Computed values

An O atom (bonded to 1 In, 1 Ga and 1 Zn at 1.79 to 2.05 Å) in amorphous mixed oxide of indium, gallium and zinc in the atomic proportions 1:2:1 (melt-quench model no. 4, without defects) was studied in r2SCAN (remark: such values missed their lab check; a learned potential made the glass), where its oxygen-17 quadrupolar coupling C_Q equals 5.02 MHz and its EFG tensor asymmetry equals 0.24.
Within detailed balance with unit sticking on RPBE//rev-vdW-DF2, Al(EtCp) adsorbed on Al/Co-terminated CoAl(110) (remark: the same calculation in rev-vdW-DF2 missed its lab check on binding energies) is found to have a base-10 logarithm of the desorption rate constant in s⁻¹ at 200 °C of -5.3, a base-10 logarithm of the desorption rate constant in s⁻¹ at 300 °C of -1.3 and a base-10 logarithm of the desorption rate constant in s⁻¹ at 400 °C of 1.5.
Within r2SCAN+rVV10, the reaction MoO2Cl2 → MoO2Cl* + Cl* at a full inhibitor layer of 3-hexyne (bound by hexyne → C6H9* + ½ H2; 2.8 per nm²), less one molecule per cell, on clean TiN (100) facet (slab cell with a surface area of 1.78 nm²) is found to have a partial charge of the reacting Ti atom at the transition state from Bader analysis of 1.89 e, a partial charge of the reacting Mo atom at the transition state from Bader analysis of 1.59 e and a partial charge of the reacting Cl atom at the transition state from Bader analysis of -0.70 e.
Si-H bond cleavage in Si(GeH3)3-H (SiGe cluster model) by aqueous HF (3 added explicit waters, c(etchant) = 1 mol/L, along the associative path) was studied in r2SCAN-D4/SMD//B3LYP-D4 (remark: this method missed its lab check), where its free energy of the pre-reaction complex with respect to the isolated reactants at 25 °C equals 28.5 kJ/mol, its G(adduct intermediate) − G(separated reactants) at 25 °C equals 81.5 kJ/mol, its free energy of the Si–H cleavage/H-transfer transition state TS2 at 25 °C relative to the reactants at infinite separation equals 73.7 kJ/mol and its product-complex free energy at 25 °C, referenced to the free reactants equals -19.8 kJ/mol.
Within PW6B95-D3(BJ)//ωB97X-D3(BJ), the gas-phase ligand exchange Ir(C2H4)2Cp + AlCl3 → Ir(C2H4)2Cl + AlCpCl2 (remark: not checked against measurements; a lower saddle may exist) is found to have an enthalpy of the singlet transition state for step 1 of 2 relative to the separated reactants at 298 K of 7.0 kJ/mol.
the reaction MoH2Cp2* → MoH2(Cp)* + (Cp)* on Mo(321) was studied in harmonic transition-state theory on RPBE//rev-vdW-DF2 (remark: the saddle has no imaginary mode on a rigid slab; it probably has a faster way to split), where its 200 °C forward rate constant, log10(k/s⁻¹) equals 13.0, its 300 °C forward rate constant, log10(k/s⁻¹) equals 13.0, its 400 °C forward rate constant, log10(k/s⁻¹) equals 12.9, its log10 of the reverse rate constant in s⁻¹ at 300 °C, per site at unit coverages equals 0.1 and its log10 of the reaction probability per gas-surface collision at 300 °C equals 0.0.
the O vacancy in W(110)/m-HfO2(010)/W(110) with Δn_O = +5.6 nm⁻² (in the m-HfO2 dielectric, 3.9 Å from the terminating plane of the electrode at interface 1, first shell of 3 Hf, density per area 9.4×10¹³ cm⁻²) was studied in HSE06 (remark: one site in one model), where its electrons donated by the defect to the electrode (Bader) equals 0.97 and its shortest distance across the vacancy, Hf-Hf equals 3.79 angstrom.
Within rev-vdW-DF2, the dissociation of SiBr2* into SiBr* and Br* on Si-terminated hexagonal MoSi2(10-11) (remark: not checked against measurements; the surface itself rearranges) is found to have a surface reaction energy ΔE, each adsorbate in its own cell of -0.57 eV.
Within r2SCAN, vacant O site in amorphous In–Ga–Zn oxide (In:Ga:Zn = 1:1:4) (mean over samples, EF = Ec, versus ½O2) (remark: a learned potential made the glass; not checked against measurements) is found to have a sum of the lowest formation energy and the long-range migration barrier, charge +2 of 3.48 eV.
dipalladium silicide (P-62m) was studied in PBEsol on rescaled r2SCAN geometries (remark: not checked against measurements), where its area-normalised bulk conductance in the ballistic limit ([1-210] direction, 300 K) equals 0.353 ×10¹⁵ S/m².
A C atom (in C4H8O; bonded to 3 H and C) of reacted butanal (inserted into a surface Si-N bond) on amorphous Si3N4 surface with 4.3 NH2 and 4.3 NH groups per nm² (surface coverage 0.86 nm⁻²) was studied in r2SCAN ΔSCF on r2SCAN+rVV10 geometries (remark: its lab check passed, but had no case like this; one small patch, and a learned potential made the glass; the surface is metastable, as it has a lower form; other products may be lower), where its C 1s core-electron binding energy (CEBE) from the adsorbate-free substrate's vacuum level on a scale anchored to one measured line equals 289.56 eV.
The reaction O-Zr(C5H5)(NMe2)2* + NH3 → O-Zr(C5H5)(NH2)(NMe2)* + HNMe2 (co-reactant's ligand exchange; following O-H* + ZrCp(NMe2)3 → O-Zr(C5H5)(NMe2)2* + HNMe2; the grafted Zr is bonded to one O of the surface) on SiO2(101) surface (α-cristobalite) bearing 4.9 OH/nm² as single silanols (lateral cell area of 1.63 nm²) was studied in r2SCAN+rVV10 (remark: other bonds change too), where its zero-point correction to the activation barrier (from an intermediate) equals -0.03 eV, its zero-point correction to ETS, with the separated reactants as the zero of energy equals 0.10 eV and its difference in zero-point energy between the separated products and the separated reactants (products minus reactants) equals 0.03 eV.
Al atom adsorbed on Rh(111) at an AlF precoverage of 11.9 nm⁻² (lateral cell area: 1.01 nm²) was studied in RPBE//rev-vdW-DF2 (remark: the same calculation in rev-vdW-DF2 missed its lab check on clean surfaces; the layer rearranges into a higher form than its reference, and a lower one may exist; the search may have missed a lower arrangement of the layer), where its formation energy referenced to solid Al equals 1.84 eV and its adsorption energy penalty vs. the clean surface (positive = weaker binding) equals 2.60 eV.
The carbon-fluorine pair (CO–FO) in beta-gallium sesquioxide (defect charge +1, O site with CN = 3, host d(O–Ga) = 1.84–1.94 Å) was studied in r2SCAN (remark: such values missed their lab check), where its ΔEB(O 1s) w.r.t. perfect bulk (initial-state approx., 1 atom, 3.5 Å from defect center) equals 0.51 eV, its ΔEB(O 1s) w.r.t. perfect bulk (initial-state approx., 1 atom, 3.7 Å from defect center) equals 0.22 eV and its ΔEB(O 1s) w.r.t. perfect bulk (initial-state approx., 1 atom, 3.8 Å from defect center) equals 0.13 eV.
The reaction Ru(chd)(CO)3 → C9H7O3Ru* + H* (by C-H scission; Ru(chd)(CO)3 = tricarbonyl(1,3-cyclohexadiene)ruthenium) at a full inhibitor layer of acetylacetone (enol) (bound by Hacac → C5H7O2* + ½ H2; 2.5 per nm²), less one molecule per cell, on bare Ru(0001) surface (1.57 nm² surface unit cell, gas-phase pressure of 10 Pa) was studied in transition-state theory on rev-vdW-DF2//r2SCAN+rVV10 (remark: not checked against measurements; assumes that the H is carried off; with estimated vibrations), where its log10 of the net rate per site in s⁻¹ at 150 °C, ignoring competing reactions equals -1.0, its log10 of the net rate per site in s⁻¹ at 250 °C, ignoring competing reactions equals 1.7 and its log10 of the net rate per site in s⁻¹ at 350 °C, ignoring competing reactions equals 3.4.
Within detailed balance with unit sticking on optB88-vdW//rev-vdW-DF2, AlHF2 adsorbed on the Al-terminated Al3Ti(110) surface (remark: the same calculation in rev-vdW-DF2 missed its lab check on binding energies) is found to have a base-10 logarithm of the desorption rate constant in s⁻¹ at 200 °C of -2.0, a base-10 logarithm of the desorption rate constant in s⁻¹ at 300 °C of 1.3 and a base-10 logarithm of the desorption rate constant in s⁻¹ at 400 °C of 3.6.